Compound & Symmetry & Theory & Remark & Result & experimental value \\
\hline
CGaTi$_3$ & No. 127 & r2SCAN meta-GGA & - & shear elastic modulus 99.8 GPa; Young's modulus E 249 GPa; Poisson's ratio 0.25; ρ$_{calc}$ 5.26 g/cc; bulk modulus −V(∂P/∂V) 165 GPa; universal anisotropy index A^U 0.17 & - \\
C$_9$H$_{14}$O$_3$ & No. 2 & r2SCAN+rVV10 & - & ΔE(VB1–VB2) 0.00 eV & - \\
In$_2$Pd$_2$RhSnY$_3$ & No. 38 & r2SCAN meta-GGA & - & compression modulus 100 GPa & - \\
In$_{11}$O$_{24}$Sb$_3$ & No. 1 & r2SCAN meta-GGA & - & In 5s PDOS per atom integrated over occupied states 0.5; centroid of the occupied In 5s PDOS (E$_{VBM}$ = 0) -4.63 eV; In 5p PDOS per atom integrated over occupied states 0.7; centroid of the occupied In 5p PDOS (E$_{VBM}$ = 0) -2.91 eV; Sb 5s PDOS per atom integrated over occupied states 0.7; centroid of the occupied Sb 5s PDOS (E$_{VBM}$ = 0) -7.84 eV & - \\
Al$_2$FeNiRh$_4$ & No. 123 & r2SCAN meta-GGA & - & heat of formation -0.7 eV atom⁻¹ & - \\
NiPtSi & No. 62 & r2SCAN meta-GGA & - & width of the hyperbolic region 0.00 eV; ⟨ε$_2$^inter⟩ (800–2500 nm) 34 & - \\
Na2TcF7 & C2/c & r2SCAN meta-GGA & - & electron DOS effective mass 37 m_e; conduction band effective density of states N$_c$ at 300 K 5.7e+21 per cm³; CB1–CB2 separation within the CBM spin channel 0.01 eV; hole effective mass m$_h$* 27 m_e; valence band DOS mass 20 m_e; valence-band effective DOS at 300 K 2.2e+21 per cm³ & - \\
Mn9Au31 & P4/m & r2SCAN meta-GGA & - & absolute local spin moment on Mn including SOC 4.31 μ_B & - \\
Ag$_6$AlMg & No. 187 & r2SCAN meta-GGA & - & resistivity–mean free path product along the worst axis 13.1 ×10⁻¹⁶ Ω m² & - \\
Cu$_{10}$S$_{13}$Te$_4$ & No. 8 & r2SCAN shifted to the HSE06 gap & - & refractive index n (λ → ∞) 3.23; electronic dielectric constant 10.4; RI at 589 nm 3.73; Δn(λ → ∞) 0.124; double refraction for 589 nm light 0.523; direct absorption edge (α = 1 μm⁻¹) 1.55 eV & - \\
Tl9YTe6 & I4/m & r2SCAN+rVV10 & - & Tl 6s PDOS per atom integrated over occupied states 1.8; centroid of the occupied Tl 6s PDOS (E$_{VBM}$ = 0) -5.18 eV; Tl 6p PDOS per atom integrated over occupied states 1.2; Y 4d PDOS per atom integrated over occupied states 1.8; Te 5s PDOS per atom integrated over occupied states 1.7; centroid of the occupied Te 5s PDOS (E$_{VBM}$ = 0) -10.68 eV & - \\
Rb4PdAs2S8 & P-1 & r2SCAN+rVV10 & - & EFG V$_{zz}$ (As) 5.89 ×10²¹ V/m²; EFG asymmetry parameter η at the As site 0.94; As quadrupolar coupling magnitude 44.3 MHz; maximum arsenic nuclear quadrupole resonance (NQR) frequency 25.2 MHz & - \\
AgHg(CO3)2 & C2/c & r2SCAN meta-GGA & - & separation of the two highest valence bands in the VBM spin channel 0.00 eV & - \\
Mg3Cr3O8 & R-3m & r2SCAN+U & - & abs. cross section per particle volume (small sphere in water, 400–700 nm) 1.1 μm²/μm³; abs. cross section per particle volume (small sphere in water, 700–1350 nm) 1.2 μm²/μm³ & - \\
I$_3$NdO$_9$ & No. 14 & r2SCAN meta-GGA & 4f levels left out & distance to the convex hull 0.0 meV atom⁻¹; ρ$_{calc}$ 5.50 g/cc; formation energy E$_f$ calculated with spin–orbit coupling (SOC) -1.037 eV atom⁻¹ & I3NdO9 (phase not stated): density = 5.44 g/cm³ (calculated X-ray density), formation enthalpy = -332 kcal/mol (298 K) \\
Pt$_2$Rh$_3$Ru$_4$ & No. 12 & r2SCAN meta-GGA & - & elastic tensor component C$_{44}$ 216 GPa; elastic tensor component C$_{55}$ 203 GPa; elastic tensor component C$_{66}$ 224 GPa; elastic tensor component C$_{15}$ 6.9 GPa; elastic tensor component C$_{25}$ 0.2 GPa; elastic tensor component C$_{35}$ 2.3 GPa & - \\